DFT results

CaGdReO6 (C222) / r2SCAN meta-GGA / density: 6.11 g/cm³ / cohesive energy: 6.06 eV/atom
Li3Cr2O5 (P1) / r2SCAN+U / density: 4.04 g/cm³
MgCuP (Pnma) / r2SCAN meta-GGA / density: 4.48 g/cm³ / energy above competing phases: -15 meV/atom / cohesive energy: 3.51 eV/atom
Tb2Pd7Au7 (P-42m) / r2SCAN meta-GGA / density: 14.74 g/cm³ / energy above competing phases: 56 meV/atom / states at Fermi level: 0.45 per eV per atom
MgGaSe2Br (P-3m1) / r2SCAN+rVV10 / density: 4.45 g/cm³ / energy above competing phases: 11 meV/atom / cohesive energy: 3.50 eV/atom
Na2Mn3S4 (I-42m) / r2SCAN meta-GGA / density: 2.65 g/cm³ / cohesive energy: 3.82 eV/atom
Ra2LaBiO6 (R-3) / r2SCAN meta-GGA / density: 8.44 g/cm³ / energy above competing phases: -100 meV/atom / cohesive energy: 5.15 eV/atom
Li2CoSi2N5 (Cmc21) / r2SCAN meta-GGA / density: 3.33 g/cm³ / cohesive energy: 4.80 eV/atom
RbCu3S2 (P-3m1) / DFT (PBE) / density: 3.57 g/cm³ / energy above competing phases: -65 meV/atom / cohesive energy: 3.45 eV/atom
LuPtBe (P63/mmc) / r2SCAN meta-GGA / density: 12.29 g/cm³ / energy above competing phases: 47 meV/atom / cohesive energy: 5.53 eV/atom / states at Fermi level: 0.55 per eV per atom
HgPt2I6 (C2/m) / r2SCAN+rVV10 / density: 6.91 g/cm³ / energy above competing phases: 55 meV/atom / cohesive energy: 2.58 eV/atom
NbVC2 (R-3m) / r2SCAN meta-GGA / density: 6.87 g/cm³ / energy above competing phases: 84 meV/atom / cohesive energy: 7.12 eV/atom / states at Fermi level: 0.39 per eV per atom
CoO(OH) (Pmn21) / r2SCAN+U / density: 5.58 g/cm³ / energy above competing phases: 19 meV/atom [lab value: CoO(OH) (R-3m): density = 4.6 g/cm³]
Cs2HgMnCl6 (Fm-3m) / r2SCAN+U / density: 4.28 g/cm³ / energy above competing phases: 16 meV/atom
Heusler Ni2TiAl / r2SCAN meta-GGA / density: 6.39 g/cm³ / cohesive energy: 5.03 eV/atom / states at Fermi level: 0.83 per eV per atom [lab value: density = 6.38 g/cm³ (DO3)]
RhBe2 (I4/mmm) / r2SCAN meta-GGA / density: 6.79 g/cm³ / energy above competing phases: 53 meV/atom / cohesive energy: 4.88 eV/atom / states at Fermi level: 0.19 per eV per atom [lab value: RhBe2 (phase not stated): density = 6.775 g/cm³ (X-ray density)]